Calculated properties

- ordered InP₀.₂₅As₀.₅Sb₀.₂₅ [P4̄2m]: PBEsol volume 29.0 Å3/atom
- In₂CaSe₄ [Fd3̄m]: HSE06 computed direct band gap 1.799 eV, reciprocal of the direction-averaged inverse hole effective mass 0.784 mₑ
- PdYP [F4̄3m]: r2SCAN (remark: without LO-TO splitting) ω_max(Γ) 218 1/cm
- V₂MgI₆ [C2/m]: HSE06+D3(BJ) computed bandgap energy 3.54 eV
- InCuCaBa [R3m]: HSE06 near-Fermi-level density of states (DOS, window half-width ≈ 0.2 eV) 0.575 states/eV per atom, Fermi-surface average of v_F 4.055 10⁵ m/s
- ordered GaSe₀.₇₅S₁.₂₅ [P1]: PBEsol electron effective mass m* 0.24 mₑ
- Ca2Hf3O8 [C2/m], +2.25% shear strain between [100] and [010]: r²SCAN+D3(BJ) ⟨ε_∞⟩ 3.601, n_avg (long-wavelength limit, mean over directions) 1.898
- Ga₂TeSH₂ [P1]: PET-OMat-S+D3(BJ) (machine-learned potential) volume 21.1 Å3/atom